DFT results

1. Ni(cyclo[CCHCHCHCH])(NO) adsorbed on Ni/Si-terminated NiSi(111): rev-vdW-DF2 (remark: this method missed its lab check; some starts fell apart, so it may be short-lived) formation energy w.r.t. Ni(s) + CH₄(g) + NH₃(g) + H₂O(g) + H₂(g) 6.94 eV
2. Cl-substituted 2H-WS₂ (P63/mmc, 6.25% of the S sublattice, 2.3×10²¹ dopants/cm³), layered bulk, neutral dopants in a periodic supercell, undoped r2SCAN+rVV10 lattice parameters, without SOC: r²SCAN on r²SCAN+rVV10 geometries (remark: the same calculation in HSE06 missed its lab check) Drude effective mass of the dopant-free host with as many conduction electrons, modelled with rigid bands 0.644 mₑ, bare plasma frequency ω_p of the pristine host under rigid-band n-type doping to the same carrier density 2.22 eV
3. BN [F4̄3m], La atom occupying a B lattice site (La_B), defect charge q = 0, n_def = 1 × 10^20 cm^-3, T = 300 K, RTA solution: r²SCAN + T-matrix and Boltzmann transport (remark: this method missed its lab check) frequency below which phonons carry 50% of the heat 12 THz, phonon mean free path (MFP) at which cumulative κ reaches 50% of the total 75 nm
4. monoclinic HfO2 [P21/c], Ti on Hf's site next to interstitial H, in its lowest form at each charge: HSE (remark: the supercell may bias an open shell's anisotropy; not checked against measurements) P_min (q = 0), lowest principal value of the elastic dipole tensor P_ij (P > 0 for expansion) -4.9 eV, median of the three elastic dipole tensor eigenvalues for the defect with charge 0 (positive when the crystal tends to expand) -4.1 eV, largest principal value of the elastic dipole tensor in charge state 0 (positive for lattice expansion) 0.6 eV
5. TaB₂ [P6/mmm], Co diffusion by exchange with a vacancy, on the Ta sublattice, in a pair with one Ta vacancy: optB86b-vdW on r²SCAN geometries (remark: the same calculation in r2SCAN missed its lab check; an upper bound) activation energy of diffusion at a fixed vacancy concentration 4.72 eV
6. the fifth transition state in the aqueous cleavage of the Si-N bond of Si(NH2)2F-NHSiH3 (a cluster model of silicon nitride) by H2O2 (keeping its O-O bond), 3 further explicit waters, etchant at 1 mol/L, associative path; at this point: Si-O forms: ωB97M-V/SMD//B3LYP-D4 WBI(Si–N_leaving) 0.74, IAO charge on the central Si atom 1.85 e, intrinsic atomic orbital (IAO) charge of the departing nitrogen -1.21 e, Wiberg bond index of the forming Si–O bond 0.06
7. Si(100)-(2×1), with one H on each dimer atom, dicarbonyl(cyclopentadienyl)(ethyl)ruthenium adsorbed, 1.18 nm² cell: r²SCAN+rVV10 nearest-neighbour distance from the molecule's O to surface Si 3.39 Å
8. the Σ31 (7-32)[11-2] symmetric tilt grain boundary in bcc W: r²SCAN (remark: this method missed its lab check) E_GB 2.718 J/m2, excess volume per area, ΔV/A 0.31 Å